We ran Tersoff (force field) on trigonal GeSi3 in P3m1, trigonal (+0.8% equibiaxial strain in (0001)) and found that its energy difference ΔE with respect to the unstrained lattice is 1.693 meV atom⁻¹ and its average in-plane stress (tensile positive) is 1.625 GPa.
We ran PBE on zinc-blende AlP in F-43m (+2% biaxial strain in the (001) plane, other dimensions held) and found that its energy difference ΔE with respect to the unstrained lattice is 9.172 meV atom⁻¹ and its average in-plane stress (tensile positive) is 3.444 GPa.
When hexagonal Na3P in P63/mmc (-2% biaxial strain in the (0001) plane) is calculated with PBEsol+D3(BJ), the energy difference ΔE with respect to the unstrained lattice is 4.894 meV atom⁻¹ and the average in-plane stress (tensile positive) is -1.896 GPa.
We ran PBE on rocksaline MgMoN2 (-2% equibiaxial strain in (0001)) and found that its energy difference ΔE with respect to the unstrained lattice is 16.61 meV atom⁻¹ and its average in-plane stress (tensile positive) is -14.05 GPa.